Calculated properties

Crystal, Symmetry, Case, Theory, Result
Hf2MoIn, P4/mmm, at 4 GPa, PET-OMat-S (machine-learned potential), minimum optical phonon frequency ω_min at the Γ point (imaginary modes negative) 89.23 cm^-1
intermetallic CrWCu8, "P2/m, #10", -, HSE06, cell volume per atom 12.4 Å3/atom